Calculated properties

r²SCAN+rVV10//rev-vdW-DF2 run on the reaction CH3CH(CH3)OH* → CH3CH(CH3)O* + H* on Mo(110) precovered with 5.3 Br per nm², 1.12 nm² cell (remark: the same calculation in rev-vdW-DF2 missed its lab check on clean surfaces' barriers; any barrier to entering the layer is left out) finished: transition-state level on the energy profile, with the gas-phase reactant as zero = -0.42 eV
r²SCAN run on amorphous In-Ga-Zn-O (In:Ga:Zn = 1:1:4), Zn atom (bonded to 4 O; 3.84 Å from the defect) at interstitial H (charge -1; as H on metal; nearest metals Zn at 1.6 Å, Zn at 1.8 Å, Zn at 2.7 Å, Zn at 3.0 Å and Ga at 3.1 Å) (remark: such values missed their lab check; a learned potential made the glass; usually not the lowest form at this charge) finished: QCC C_Q for Zn-67 = -19.7 MHz, η (EFG) = 0.34